Computed values

With r2SCAN, we obtain for BaSiBr6 in Fm-3m an E_form of -1.30 eV/atom.
With HSE06, we obtain for PtNiNb5Ti in Pmm2, orthorhombic (-0.75% (100) biaxial strain) a density of electronic states g(E) within roughly 0.2 eV on either side of the Fermi level of 0.481 states/eV per atom, a strain energy of 2.379 meV per atom and a ⟨σ∥⟩ (tension positive) of -3.285 GPa.
With HSE06, we obtain for Sn4Mg3GeO8 in Pm, monoclinic (at 3 GPa) a calculated Eg of 0.82 eV.
With r2SCAN, we obtain for Hf3S5Se in Cm, monoclinic (remark: doubtful: it includes the strain energy of another functional's geometry) an E_form of -1.79 eV/atom.
With HSE06, we obtain for NiMn4C2As in P-6m2, hexagonal (+1.6% (11-20) biaxial strain) a density of electronic states g(E) within roughly 0.2 eV on either side of the Fermi level of 0.399 states/eV per atom, a spin polarization near the Fermi level of -20.94 % and a largest atomic spin magnetic moment of 2.867 μ_B.
With PBEsol, we obtain for Ag4Ni3Co in R3m, rhombohedral a net magnetization of 0.38 μB per atom.
Calculations on V4Cd5O12 in C2/c (on the lattice of V4Mn5O12) with r2SCAN+rVV10 yield a largest atomic spin magnetic moment of 1.539 μ_B.
Calculations on wurtzite ZnS with GW (G₀W₀@LDA) yield a calculated smallest valence-to-conduction band gap at the same k-point of 3.458 eV. Measurements on it find a band gap of 3.91 eV (2H, 2 K, gap at Gamma).